First-principles data

Q: What does DFT (PBEsol) give for a Pb-on-Mo substitution (Pb_Mo) (next to 8 Mo and 4 Ru) in Mo5Ru8Co (Cm, no. 8) (1/15 substitution)?
A: The density of states within about 0.4 eV of the Fermi level is 0.969 states/eV per atom.

Q: What does r2SCAN+SOC give for an Y-on-Ca substitution (Y_Ca) (site 2 of 3) in SrCa6Mg2 (P4/mmm, no. 123) (1/24 substitution)?
A: The density of states within about 0.4 eV of the Fermi level is 1.053 states/eV per atom.

Task: estimate the DFT (r2SCAN) result for a Sb-on-Nb substitution (Sb_Nb) in a sheet of HfNb2Se6 (1/6 substitution).
Answer: density of states within about 0.4 eV of the Fermi level 0.377 states/eV per atom

Task: estimate the DFT (r2SCAN) result for La3Cr2N6 (I4/mmm, no. 139).
Answer: density of states within about 0.4 eV of the Fermi level 0.455 states/eV per atom and spin polarisation near the Fermi level 83.86 %

Task: estimate the DFT (PBEsol) result for a Bi-on-Ge substitution (Bi_Ge) (next to 5 Ge, 2 Nb and 3 Ta) in TaNb2Ge6 (C222, no. 21) (with 4.17% bismuth).
Answer: density of states within about 0.4 eV of the Fermi level 0.357 states/eV per atom

Q: What does r2SCAN-L give for PdPt3P2Te6 (C2/m, no. 12)?
A: The density of states within about 0.4 eV of the Fermi level is 0.372 states/eV per atom.

Task: estimate the r2SCAN+rVV10+SOC result for A15 V3Pd.
Answer: density of states within about 0.4 eV of the Fermi level 1.258 states/eV per atom

Q: What does r2SCAN+rVV10 give for Sc4FeTe (C2/c, no. 15)?
A: The density of states within about 0.4 eV of the Fermi level is 0.769 states/eV per atom.

Q: What does DFT (r2SCAN) give for MgZnRhO4 (Imma, no. 74)?
A: The density of states within about 0.4 eV of the Fermi level is 0.340 states/eV per atom, the spin polarisation near the Fermi level is -67.89 % and the largest spin moment on one atom is 0.555 μB.

Q: What does DFT-LDA give for Mn2V2Cr3Ru (Pmmm, no. 47)?
A: The density of states within about 0.4 eV of the Fermi level is 1.090 states/eV per atom, the spin polarisation near the Fermi level is 19.94 % and the largest spin moment on one atom is 1.597 μB.

Task: estimate the DFT (PBEsol) result for a Cu-on-Ag substitution (Cu_Ag) in AgBiF5 (C2/c, no. 15) (1/4 substitution) (remark: doubtful).
Answer: density of states within about 0.4 eV of the Fermi level 0.185 states/eV per atom, net spin moment of the cell 0.017 μB and largest spin moment on one atom 0.515 μB

Task: estimate the DFT (r2SCAN) result for ScCoZn (P31m, no. 157).
Answer: density of states within about 0.4 eV of the Fermi level 0.735 states/eV per atom

Q: What does DFT (PBEsol) give for a W-on-Mo substitution (W_Mo) (next to 9 Ge) in TaMo3Ge7Si (Pm, no. 6) (1/6 substitution)?
A: The density of states within about 0.4 eV of the Fermi level is 0.232 states/eV per atom.

Q: What does DFT (r2SCAN) give for an Al-on-Si substitution (Al_Si) in LaMo2Si2C (P4/mmm, no. 123) (1/8 substitution)?
A: The density of states within about 0.4 eV of the Fermi level is 0.471 states/eV per atom.

Q: What does DFT (r2SCAN) give for Te substituting for I in Mo3S3I (R-3) (1 in 4)?
A: The density of states within about 0.4 eV of the Fermi level is 0.590 states/eV per atom.

Task: estimate the DFT (r2SCAN) result for a neutral C vacancy defect (Vac_C) in Sc3CAs (Cmcm, no. 63) (30-atom supercell).
Answer: density of states within about 0.4 eV of the Fermi level 0.704 states/eV per atom